Simulation summary

Within r2SCAN, Sc3Co2Si4(001) surface [No. 12] (outermost layer Si, subsurface Sc) is found to have a work function of 4.7 eV.
Mn3Co(011) surface [No. 71] (outermost layer half a plane of Mn, subsurface Mn and Co) was studied in r2SCAN, where its work function equals 3.9 eV.
Within r2SCAN, Er2Pd2In(110) surface [No. 127] (outermost layer Pd, subsurface Er2Pd2) is found to have a work function of 4.0 eV.
Within r2SCAN, the (001) surface of TiIrPtAl [I-4m2] (ending in half a plane of IrPt over TiAl) is found to have a work function of 4.4 eV.
Within r2SCAN, PdVS2(10-11) surface [No. 187] (outermost layer S, subsurface Pd) is found to have a work function of 5.3 eV.
Within r2SCAN, the (11-20) surface of Fe6Ge2B [P-62m] (ending in Fe over 2 Fe and Ge2B) is found to have a work function of 4.4 eV.
Within r2SCAN, RhPb(10-10) surface [No. 191] (outermost layer RhPb, subsurface Pb) is found to have a work function of 4.1 eV.
Within r2SCAN, MgCu4In(111) surface [No. 216] (outermost layer Mg, subsurface Cu) is found to have a work function of 3.9 eV.
Within r2SCAN, the (0001) surface of Ti5CuSb3 [P63/mcm] (ending in half a plane of Ti2Cu over Ti3Sb3) is found to have a work function of 3.5 eV.
Within r2SCAN, SmRhSi3(001) surface [No. 107] (outermost layer Sm, subsurface Si) is found to have a work function of 2.8 eV.
Within r2SCAN, La2MgIn8(001) surface [No. 123] (outermost layer half a plane of Mg, subsurface 2 In) is found to have a work function of 3.7 eV.
Within r2SCAN, the (001) surface of LaCu2Si2 [I4/mmm] (ending in half a plane of La over Si) is found to have a work function of 2.5 eV.
Within r2SCAN, LaScGa2Al2(10-11) surface [No. 164] (outermost layer Sc, subsurface Ga) is found to have a work function of 3.1 eV.
Within r2SCAN, C15 TaV2(311) surface (outermost layer Ta, subsurface 3 V) is found to have a work function of 4.0 eV.
The (001) surface of Ca10Bi4O3 [I4/mmm] (ending in O over 2 Ca) was studied in r2SCAN+rVV10, where its work function equals 3.6 eV.
The (31-1) surface of Hf2Ti2N3 [C2/m] (ending in Ti over Hf2N3) was studied in r2SCAN, where its work function equals 3.0 eV.